Simulation summary

compound & space group & case & theory & work function φ [eV] \\
\hline
rock-salt LaP(001) surface & Fm$\bar{3}$m & 18.1 Å film & DFT (PBEsol) & 3.6 \\
zirconium titanium nitride (ZrTi$_{2}$N$_{3}$) & P$\bar{3}$m1 & (10$\bar{1}$0)-oriented surface, 5.4 Å film & rev-vdW-DF2 & 4.2 \\